Computed values

Formula  Symmetry  Case  Functional  Remark  Result
Fe5Ga3  Cmmm  -  PBEsol+DMFT  -  max. long-lived d moment (PM state) 1.889 μB; maximum short-time (τ = 0) d-shell moment 2.388 μB
chromium indium chloride (Cr2InCl6)  P-31m  (11-20) facet, 9.3 Å film  PBEsol+DMFT  -  max. long-lived d moment (PM state) 3.825 μB; maximum short-time (τ = 0) d-shell moment 3.908 μB
V2Mn3Al intermetallic  P4/mmm  substitutional rhenium on the manganese site (next to 6 Mn and 8 V), 1 in 12  PBEsol+DMFT  -  max. long-lived d moment (PM state) 0.678 μB; maximum short-time (τ = 0) d-shell moment 2.036 μB
D03 Fe3Ga  -  substitutional tin on the gallium site, 12.5% Sn  PBEsol+DMFT  -  max. long-lived d moment (PM state) 2.378 μB; maximum short-time (τ = 0) d-shell moment 2.644 μB
MnRh2In intermetallic  P4/mmm  substitutional cadmium on the indium site, under -1% of biaxial strain in the (001) plane, 1 in 8  PBEsol+DMFT  -  max. long-lived d moment (PM state) 3.874 μB; maximum short-time (τ = 0) d-shell moment 3.994 μB
MnIrCoAl intermetallic  F-43m  neutral iridium monovacancy, 32-atom cell  PBEsol+DMFT  -  max. long-lived d moment (PM state) 3.506 μB; maximum short-time (τ = 0) d-shell moment 3.678 μB
Fe5Mn2Ni5 intermetallic  C2/m  -  PBEsol+DMFT  -  max. long-lived d moment (PM state) 1.821 μB; maximum short-time (τ = 0) d-shell moment 2.573 μB
Fe2AgAl3  P4/mmm  -  PBEsol+DMFT  -  max. long-lived d moment (PM state) 0.415 μB; maximum short-time (τ = 0) d-shell moment 1.669 μB; mass enhancement m*/m 1.526
CrAl8 intermetallic  I4/mmm  (001) facet, 7.8 Å film  PBEsol+DMFT  -  max. long-lived d moment (PM state) 4.076 μB; maximum short-time (τ = 0) d-shell moment 4.201 μB
B2 CoFe  -  substitutional copper on the iron site, 1 in 16  PBEsol+DMFT  -  max. long-lived d moment (PM state) 2.443 μB; maximum short-time (τ = 0) d-shell moment 2.698 μB
HfIrCoAl intermetallic  F-43m  neutral cobalt-on-hafnium antisite, 32-atom cell  PBEsol+DMFT  -  max. long-lived d moment (PM state) 1.507 μB; maximum short-time (τ = 0) d-shell moment 1.848 μB
MgFeRh4Al2 intermetallic  P4/mmm  neutral magnesium-on-aluminum antisite (site 2 of 2), 32-atom cell  PBEsol+DMFT  -  max. long-lived d moment (PM state) 2.952 μB; maximum short-time (τ = 0) d-shell moment 3.095 μB
TiTaW intermetallic  P3m1  -  PBEsol+DMFT  -  max. long-lived d moment (PM state) 0.158 μB; maximum short-time (τ = 0) d-shell moment 1.602 μB; mass enhancement m*/m 1.082
CaCoTeO6  P312  -  PBEsol+DMFT  -  max. long-lived d moment (PM state) 1.002 μB; maximum short-time (τ = 0) d-shell moment 1.542 μB
lanthanum cobalt antimonide (LaCoSb2)  P4/nmm  -  PBEsol+DMFT  -  max. long-lived d moment (PM state) 0.688 μB; maximum short-time (τ = 0) d-shell moment 1.509 μB
monoclinic NiCo2Se4  C2/m  -  PBEsol+DMFT  -  max. long-lived d moment (PM state) 0.238 μB; maximum short-time (τ = 0) d-shell moment 1.376 μB; mass enhancement m*/m 1.435
MnSnNi6 intermetallic  Fm-3m  -  PBEsol+DMFT  -  max. long-lived d moment (PM state) 3.688 μB; maximum short-time (τ = 0) d-shell moment 3.822 μB
lithium nickel copper oxide (Li2NiCuO4)  P2/m  -  PBEsol+DMFT  -  max. long-lived d moment (PM state) 0.369 μB; maximum short-time (τ = 0) d-shell moment 1.211 μB
tantalum vanadium oxide (TaV3O10)  P-4m2  substitutional nitrogen on the oxygen site (next to 1 V), 10% N  PBEsol+DMFT  -  max. long-lived d moment (PM state) 0.282 μB; maximum short-time (τ = 0) d-shell moment 1.523 μB
HfFeIn5 intermetallic  Pmmm  neutral hafnium-on-iron antisite, 28-atom cell  PBEsol+DMFT  -  max. long-lived d moment (PM state) 1.654 μB; maximum short-time (τ = 0) d-shell moment 2.169 μB
Ta3Nb2Fe intermetallic  Cmmm  -  PBEsol+DMFT  -  max. long-lived d moment (PM state) 0.416 μB; maximum short-time (τ = 0) d-shell moment 1.866 μB; mass enhancement m*/m 1.180
iron zirconium germanide (Fe6ZrGe4)  R-3m  (0001) facet, 19.7 Å film  PBEsol+DMFT  not the ground state  max. long-lived d moment (PM state) 1.977 μB; maximum short-time (τ = 0) d-shell moment 2.450 μB; mass enhancement m*/m 4.029
manganese cobalt selenide (MnCo3Se4)  P-43m  substitutional iron on the manganese site, 1 in 4  PBEsol+DMFT  -  max. long-lived d moment (PM state) 0.967 μB; maximum short-time (τ = 0) d-shell moment 2.264 μB
silver manganese aluminum sulfide (Ag2MnAlS4)  I-4  neutral silver monovacancy (site 1 of 2), 32-atom cell  PBEsol+DMFT  -  max. long-lived d moment (PM state) 4.305 μB; maximum short-time (τ = 0) d-shell moment 4.383 μB
SrNi2Ga2 intermetallic  P4/nmm  (100) facet, 4.2 Å film  PBEsol+DMFT  -  max. long-lived d moment (PM state) 0.062 μB; maximum short-time (τ = 0) d-shell moment 0.971 μB; mass enhancement m*/m 1.245
stannite Cu2CdGeSe4  I-42m  Nb substituting for Cd, 1 in 4  PBEsol+DMFT  -  max. long-lived d moment (PM state) 0.593 μB; maximum short-time (τ = 0) d-shell moment 1.767 μB
strontium copper chromium sulfide (SrCuCrS3)  P21/m  -  PBEsol+DMFT  -  max. long-lived d moment (PM state) 3.108 μB; maximum short-time (τ = 0) d-shell moment 3.309 μB
Ru2PtNiAl4  P4/mmm  -  PBEsol+DMFT  -  max. long-lived d moment (PM state) 0.050 μB; maximum short-time (τ = 0) d-shell moment 1.343 μB
SrNiCu2 intermetallic  R-3m  -  PBEsol+DMFT  -  max. long-lived d moment (PM state) 0.105 μB; maximum short-time (τ = 0) d-shell moment 0.928 μB; mass enhancement m*/m 1.269
titanium tin sulfide (TiSn2S6)  R-3  2D sheet, 1 layer  PBEsol+DMFT  -  max. long-lived d moment (PM state) 0.000 μB; maximum short-time (τ = 0) d-shell moment 1.380 μB
FeCo5Pt6 intermetallic  P4/mmm  substitutional manganese on the cobalt site (site 2 of 3), 20% Mn  PBEsol+DMFT  -  max. long-lived d moment (PM state) 3.720 μB; maximum short-time (τ = 0) d-shell moment 3.861 μB
Zr3Nb3Sn2Pb intermetallic  P-62m  -  PBEsol+DMFT  -  max. long-lived d moment (PM state) 0.338 μB; maximum short-time (τ = 0) d-shell moment 1.818 μB; mass enhancement m*/m 1.184